Calculated properties

At the r2SCAN+rVV10 level, the cubic ruthenium tetroxide (221) surface shows a surface energy of 0.19 J/m2.

According to r²SCAN, the (10-1) surface of Bi2(SeO3)3 in P21/c has a surface energy of 0.24 J/m2.

According to r²SCAN, the tetragonal intermetallic Ti3PdZn2 (102) surface in P4mm has a surface energy of 1.98 J/m2.

At the r²SCAN level, the (112) surface plane of orthorhombic zirconium rhodium germanide (ZrRhGe) in Pnma shows a surface energy of 1.85 J/m2.

At the r²SCAN level, the β-sodium gallate (011) surface shows a surface energy of 1.25 J/m2.

At the r2SCAN+rVV10 level, the trigonal ordered ZnTe0.8Se0.2 (11-21) surface in P3m1 shows a surface energy of 0.44 J/m2.

At the r²SCAN level, the (023) surface plane of monoclinic lanthanum aluminum nitride (La2AlN3) in C2/c shows a surface energy of 1.22 J/m2.

At the r2SCAN+rVV10 level, the (101) surface of NaCuIn2Te4 in I-4 shows a surface energy of 0.38 J/m2.

According to r²SCAN, the (33-1) surface of Mg3SeS2 in Cc has a surface energy of 0.63 J/m2.

At the r²SCAN level, the (101) surface plane of orthorhombic thulium platinum silicide (TmPt2Si) in Pnma shows a surface energy of 1.53 J/m2.

At the r2SCAN+D4 level, the (301) surface of Bi3SbS6 in P21/m shows a surface energy of 0.34 J/m2.

According to r²SCAN, the (111) surface of Co3Ga2 in P4/mmm has a surface energy of 1.83 J/m2.